Computed values

At the r2SCAN+rVV10 level, the reaction Bi(CH3)3(g) → Bi(CH3)2* + CH3* (dissociative adsorption; Bi(CH3)2 goes to the P atom and CH3 to the In atom) at two bonded surface atoms (bare In and bare P) on clean InP(110) (1.47 nm² cell) (remark: charges from the smooth valence density) shows a Bader charge summed over the atoms from the gas phase, transition state of 0.13 e and a Bader charge summed over the atoms from the gas phase, adsorbed products of -0.04 e.
At the r2SCAN+rVV10 level, the etch step *InCl2 + HCl(g) → *InCl2-Cl + H (on 1 O) (HCl splitting its H-Cl bond; once the site has reacted with 2 HCl) on pristine (111) facet of bixbyite-phase In₂O₃ (1.78 nm² cell) (remark: the reference surface relaxed to a lower form; charges from the smooth valence density) shows an overall Bader (AIM) charge on the atoms of gas-phase origin at the TS geometry of -0.03 e.
At the r2SCAN+rVV10 level, the etch step (*N)2SiF2 + CH3F(g) → (*N)SiF3 + *N(CH3) (CH3F breaking the Si-N back bond; once the site has reacted with 1 HF; the site also has a dative bond to *NH2) on β-Si₃N₄(0001) slab covered with 6.0 F/nm² and 6.0 NH/nm² (1.50 nm² cell) (remark: charges from the smooth valence density) shows an overall Bader (AIM) charge on the atoms of gas-phase origin at the TS geometry of -0.25 e and an overall Bader (AIM) charge on the atoms of gas-phase origin with the products adsorbed on the surface of -0.45 e.
According to r2SCAN+rVV10, the etch step (*O)2SiF2 + CF4(g) → (*O)SiF3 + *OCF3 (CF4 breaking the Si-O back bond; once the site has reacted with 1 HF) on a-SiO₂ (4.1 F/nm²) (at the Si that starts bonded to F at 1.56, F at 1.57, O at 1.60 and O at 1.60 Å, whose 1.60 Å bond breaks, 1.45 nm² cell) (remark: one patch of a glass that a learned potential made; one site of one small amorphous model; the surface is metastable, as it has a lower form; charges from the smooth valence density) has an overall Bader (AIM) charge on the atoms of gas-phase origin at the TS geometry of -0.02 e and an overall Bader (AIM) charge on the atoms of gas-phase origin with the products adsorbed on the surface of -0.25 e.